1. Pca2_1 ZrO$_2$ (010) slab in vacuum (6 cation layers), 2 by 1 cell, nothing adsorbed on either side, c is the polar direction: HSE06 on r2SCAN+rVV10 geometries (remark: not checked against measurements; the k-mesh can miss a band edge) E$_{vac}$ − E$_{VBM}$ averaged over both surfaces 8.76 eV, depth of the conduction band minimum below the vacuum level, averaged over both faces 3.61 eV, calculated band gap (counting any surface states) 5.15 eV
2. free-standing cubic (P$\bar{4}$3m) HfO$_2$(111) slab with 5 cation layers, at -3% biaxial strain, bare, held to its symmetry: one-shot HSE06 on r2SCAN+rVV10 orbitals and geometries (remark: this method missed its lab check; keeps its phase only while its symmetry is held; the k-mesh can miss a band edge) E$_{vac}$ − E$_{VBM}$(bulk) at the positive polar surface 8.07 eV, IE from the bulk valence band edge (P⁻ face) 8.65 eV
3. suspended 6-cation-layer-thick TiO$_2$ membrane cut parallel to the (001) plane of anatase (I41/amd), (2×2) cell, NH-for-O substitution at a coverage of 3 per 57 Å² on each side: one-shot HSE06 on r2SCAN+rVV10 orbitals and geometries (remark: this method missed its lab check; sensitive to the arrangement of H; the k-mesh can miss a band edge) average bulk-referenced IP of the two surfaces 7.49 eV
4. β-Ga$_2$O$_3$ film (C2/m phase, (100) orientation, free-standing, 6 cation layers), Miller indices referred to a 12.2 × 3.0 × 5.8 Å cell, 2×1 surface cell, 4 H$_2$O adsorbed per 35 Å² cell on each surface: r2SCAN+rVV10 (remark: the same calculation in HSE06 missed its lab check; some molecules are loosely bound and turn easily; sensitive to the arrangement of H; the k-mesh can miss a band edge) average bulk-referenced IP of the two surfaces 6.72 eV